r2SCAN predicts that boundary diffusion of O in hcp Ti along the (10-12)[1-210] symmetric tilt boundary (remark: this method missed its lab check; the host has moments that may be an artifact; not relaxed in its magnetic state) has a migration barrier of the interstitial O (along [1-210]) of 1.49 eV and a migration barrier of the interstitial O (along [10-1-1]) of 1.81 eV.